YNi2Zn4 (I4/mmm), (100) surface, 9.5 Å film by r2SCAN+rVV10 → density of states within about 0.2 eV of the Fermi level 0.498 states/eV per atom
Ca2YPt9 (C2/m), Sc substituting for Ca, 1 in 6 by PBEsol → density of states within about 0.4 eV of the Fermi level 0.651 states/eV per atom
NiNb3Se6 (P6322), Co at the Ni position, substituted fraction x = 1/4 by r2SCAN (remark: not the ground state) → density of states within about 0.4 eV of the Fermi level 0.456 states/eV per atom, spin polarisation near the Fermi level 10.07 %, net spin moment of the cell 7.281 μB, largest spin moment on one atom 2.135 μB
IrNaK2H6 (Fm-3m), (110)-oriented surface, 11.3-Å-thick slab by r2SCAN+SOC → surface energy 0.50 J/m²
Sr5O4 (I4/m), (101)-oriented surface, 8.8-Å-thick slab by LDA → calculated band gap 0.00 eV
VSiSb (P4/nmm) by LDA (remark: doubtful: it includes the strain energy of another functional's geometry) → formation energy -0.37 eV per atom
CrMoTa2N4 (P-6m2) by PET-OMat-S (machine-learned potential) → bulk modulus 299 GPa
Cu2CaGeS4 (I-42m), P at the S position, substituted fraction x = 1/16 by r2SCAN → substitution energy 1.58 eV
Ga2AlB3N6 (P31m) by LAK (remark: doubtful) → mean electron effective mass 0.57 electron masses
AlCo5NbTi (P4/mmm), Zr at the Ti position, substituted fraction x = 1/4 by r2SCAN → lattice constant a 3.830 Å, lattice constant c 6.620 Å, mean distance from the doped site to its 12 nearest neighbours 2.609 Å, change in volume per atom 1.636 %
Nb2CSb (R-3m), neutral Sb vacancy, 28-atom cell by r2SCAN+SOC → density of states within about 0.4 eV of the Fermi level 0.635 states/eV per atom
MgHN (Ama2), (110) surface, 7.0 Å film by PBEsol → electron affinity 2.54 eV
HgPb5Te6 (C2/m), (010)-oriented surface, 20.3-Å-thick slab by HISS → electron affinity 4.39 eV
Ga2AuPdCa, film with its surfaces parallel to the (100) planes, around 8 Å in thickness, indices relative to the ordered structure's axes, outermost Au exchanged for Ag by HSE06 → density of states within about 0.2 eV of the Fermi level 0.505 states/eV per atom
TaVMo (P4/nmm) by MACE-MPA-0 (machine-learned potential) → shear modulus (Hill average) 49.02 GPa, Young's modulus (Hill average) 137.5 GPa, elastic constant C11 399.2 GPa, elastic constant C12 141.4 GPa, elastic constant C13 157.4 GPa, elastic constant C33 417.2 GPa
PdCo4Se8 (I-4m2), neutral vacant Co site, supercell of 26 atoms by HSE06 → density of states within about 0.4 eV of the Fermi level 0.330 states/eV per atom
Ga2Au2MgSr (P-3m1) by PBEsol → formation energy -0.61 eV per atom
Fr4Zn2Cd2Sb3As (Imm2) by r2SCAN → volume 38.9 Å³ per atom
Zn2Sr, film with its surfaces parallel to the (10-11) planes, roughly 14 Å in thickness, outermost Sr sites occupied by Ba by HISS → calculated band gap 0.00 eV
ordered Cd0.5Zn0.5S (Cm), (010)-oriented surface, 5.9-Å-thick slab by PBEsol → ionization potential 5.91 eV
PbSr2 (Pnma), (001)-oriented surface, 10.1-Å-thick slab by HSE06 → calculated band gap 0.23 eV
PtBr3 (C2/c) by r2SCAN → mean electron effective mass 0.55 electron masses
HfWTi2O8 (C2/m), neutral W-on-Ti antisite, 36-atom cell, from the pure elements by r2SCAN → formation energy 4.39 eV
Ca2Nb2O7 (C2/m) by optB88-vdW → calculated widest gap near the Fermi level 4.109 eV, calculated gap between filled and empty levels 4.109 eV [experiment: Ca2Nb2O7 (phase not stated): band gap 4.3 eV (powder)]